DFT results

| Formula | Symmetry | Case | Method | Remark | Surface formation energy [J/m²] |
|---|---|---|---|---|---|
| Na₂SrO₂ | P3̄m1 | (112̄0) facet, 11.2 Å thin film | LDA | doubtful: it includes the strain energy of another functional's geometry | 1.07 |
| Co2Pt | I41/amd | (001) surface, 11.0 Å film | PET-OMat-S (machine-learned potential) | - | 1.96 |
| BaY₄In₅ | P4/mmm | (1 1 0) facet, 5.3 Å thin film | PBEsol | - | 0.88 |
| ScTiP | P4/nmm | (100) surface, 13.0 Å film | rev-vdW-DF2 | doubtful: it includes the strain energy of another functional's geometry | 1.99 |
| Li2CaBr4 | C2/m | (110) surface, 16.2 Å film | HSE06 | - | 0.21 |
| HfTi₄C₅ | I4/m | (1 0 0) facet, 10.3 Å thin film | HSE06 | doubtful: it includes the strain energy of another functional's geometry | 2.58 |
| Ir3Si2 | P-3m1 | (11-20) surface, 6.0 Å film | PET-OMat-S (machine-learned potential) | - | 2.06 |
| SrBiO₃ | R3̄ | (112̄0) facet, 12.2 Å thin film | HSE06 | - | 0.47 |
| Fe₂Co₃Pt₄ | C2/m | (0 0 1) facet, 7.5 Å thin film | PBEsol+SOC | - | 2.66 |
| Y₃CuAl₅ | P6̄2m | (101̄0) facet, 18.1 Å thin film | PET-MAD-S 1.6 (machine-learned potential) | - | 1.44 |
| GaPbIO₆ | P312 | (112̄0) facet, 10.3 Å thin film | r2SCAN+rVV10 | - | 1.21 |
| Hg₂Zn₃Se₃Te₂ | Cm | (0 1 0) facet, 4.2 Å thin film | PBEsol | - | 0.22 |